First-principles data

compound & symmetry & method & remark & ΔH$_{mix}$ relative to Ba$_{4}$Li$_{3}$AgAs$_{4}$ (Imm2) and Sr$_{4}$Li$_{3}$AgAs$_{4}$ (Imm2) [meV/atom] \\
\hline
AgLi$_{3}$SrBa$_{3}$As$_{4}$ & Cm, No. 8 & optB88-vdW & doubtful: it includes the strain energy of another functional's geometry & 6.635 \\